formula; symmetry; method; remark; result
Ga2V3O8; C2/c; r²SCAN+U; -; "C44 70.6 GPa; C55 89.1 GPa; C66 55.1 GPa; C15 -0.8 GPa; C25 -3.2 GPa; C35 -0.5 GPa"
RhPt3; Pm-3m; r2SCAN meta-GGA; -; "C11 317 GPa; C12 199 GPa; C44 107 GPa"
Mg6Pd5In; Immm; r2SCAN meta-GGA; -; "C11 155 GPa; C12 82.2 GPa; C13 41.6 GPa; C22 97.7 GPa; C23 90.9 GPa; C33 147 GPa"
CaNi2B2; C2/c; r2SCAN meta-GGA; -; C46 -13.7 GPa
C10H8F3LiN4O; P-1; r²SCAN+rVV10; -; "C24 -1.4 GPa; C25 -2.9 GPa; C26 -0.4 GPa; C34 0.6 GPa; C35 0.9 GPa; C36 1.4 GPa"
TiBr2F; Immm; r²SCAN+U+rVV10; -; "C44 10.0 GPa; C55 13.4 GPa; C66 18.8 GPa"
RhSnS3; P21/m; r²SCAN+rVV10; -; "C11 130 GPa; C12 41.3 GPa; C13 23.2 GPa; C22 158 GPa; C23 23.8 GPa; C33 48.6 GPa"
(C2H6OS)(CH2Cl2); P-1; r²SCAN+rVV10; -; "C24 -2.9 GPa; C25 -0.7 GPa; C26 -3.0 GPa; C34 -1.6 GPa; C35 0.8 GPa; C36 0.7 GPa"
Ti8CrGa2; Immm; r2SCAN meta-GGA; -; "C11 228 GPa; C12 69.5 GPa; C13 63.8 GPa; C22 146 GPa; C23 67.6 GPa; C33 180 GPa"
AgBiSCl2; Cmcm; r2SCAN meta-GGA; -; "C11 61.5 GPa; C12 27.6 GPa; C13 34.5 GPa; C22 45.3 GPa; C23 36.6 GPa; C33 105 GPa"
La2RhSn4; Amm2; r2SCAN meta-GGA; -; "C44 31.0 GPa; C55 35.9 GPa; C66 39.1 GPa"
La6AgTe5; C2/m; r²SCAN+rVV10; -; "C11 92.8 GPa; C12 32.8 GPa; C13 49.7 GPa; C22 92.6 GPa; C23 49.0 GPa; C33 76.1 GPa"
C9H9Br3; P-1; r²SCAN+rVV10; -; "C45 0.0 GPa; C46 -3.7 GPa; C56 0.6 GPa"
Zr4Mo3; P6/mmm; r2SCAN meta-GGA; -; "C11 227 GPa; C12 155 GPa; C13 94.5 GPa; C33 203 GPa; C44 36.6 GPa"
NiRhF6; R-3; r²SCAN+U; -; C15 -2.1 GPa
β-Po; -; r²SCAN+rVV10; -; "C11 64.3 GPa; C12 44.4 GPa; C13 51.5 GPa; C33 51.6 GPa; C44 23.0 GPa; C14 14.7 GPa"
BaAu2GeSe3S; P1; r²SCAN+rVV10; -; "C11 81.5 GPa; C12 27.4 GPa; C13 28.5 GPa; C22 38.3 GPa; C23 28.0 GPa; C33 39.7 GPa"
C6H6NO8PrS; P-1; r²SCAN+rVV10; -; "C45 -5.3 GPa; C46 -0.8 GPa; C56 -0.3 GPa"
La13Gd3O24; P1; r2SCAN meta-GGA; -; "C24 -0.1 GPa; C25 0.4 GPa; C26 -6.5 GPa; C34 2.5 GPa; C35 1.9 GPa; C36 8.1 GPa"
Ca4RhIn; C2/c; r2SCAN meta-GGA; elastically unstable; C46 4.1 GPa
La4Rh; I41/amd; r2SCAN meta-GGA; -; "C11 59.8 GPa; C12 24.6 GPa; C13 21.3 GPa; C33 52.2 GPa; C44 15.4 GPa; C66 14.6 GPa"
Ni4Al; I4/m; r2SCAN meta-GGA; -; C16 -41.3 GPa
Cu2Au2In; C2/m; r2SCAN meta-GGA; -; "C11 126 GPa; C12 138 GPa; C13 113 GPa; C22 141 GPa; C23 119 GPa; C33 182 GPa"
CoRh2GeO6; R3; r²SCAN+U; -; "C11 369 GPa; C12 173 GPa; C13 169 GPa; C33 297 GPa; C44 114 GPa; C14 -10.7 GPa"